{"formula": "clean (110) surface of tungsten", "case": "MoCl5 adsorbed on a full inhibitor layer of methanethiol (bound by MeSH → CH3S* + ½ H2; 8.1 per nm²), A = 1.48 nm² per cell", "xc": "rev-vdW-DF2//r2SCAN+rVV10", "remark": "not checked against measurements; the adsorbed precursor is ionized, so this holds only at about one per cell", "ΔE_ads for the molecularly adsorbed state (negative = stable) [eV]": -1.86}